Task: estimate the r²SCAN+rVV10 result for a polar o-phase (Pca21) ZrO2 (101) film with 8 layers of metal ions and vacuum on both sides (bulk P along [001], HCl surface density of 3 per 37 Å² on each of the two faces) (remark: not checked against measurements; it may have no barrier to the lower form; only metastable).
Answer: percentage change from bulk in the separation of cation layers 1 and 2 (labelled from the positively polarised face) 3.6 %, percentage change from bulk in the separation of cation layers 2 and 3 (labelled from the positively polarised face) 15.8 %, percentage change from bulk in the separation of cation layers 3 and 4 (labelled from the positively polarised face) -7.4 %, percentage change from bulk in the separation of cation layers 4 and 5 (labelled from the positively polarised face) 3.0 %, percentage change from bulk in the separation of cation layers 5 and 6 (labelled from the positively polarised face) 0.7 % and percentage change from bulk in the separation of cation layers 6 and 7 (labelled from the positively polarised face) 1.3 %

Task: estimate the r²SCAN+rVV10 result for a polar o-phase (Pca21) HfO2 (011) film with 8 layers of metal ions and vacuum on both sides (polar direction c, 37 Å² surface cell with 1 H⁺ attached to the negative face and 1 F⁻ to the positive face) (remark: not checked against measurements).
Answer: percentage change from bulk in the separation of cation layers 1 and 2 (labelled from the positively polarised face) -21.8 %, percentage change from bulk in the separation of cation layers 2 and 3 (labelled from the positively polarised face) 10.6 %, percentage change from bulk in the separation of cation layers 3 and 4 (labelled from the positively polarised face) -3.1 %, percentage change from bulk in the separation of cation layers 4 and 5 (labelled from the positively polarised face) 2.4 %, percentage change from bulk in the separation of cation layers 5 and 6 (labelled from the positively polarised face) -2.2 % and percentage change from bulk in the separation of cation layers 6 and 7 (labelled from the positively polarised face) 4.7 %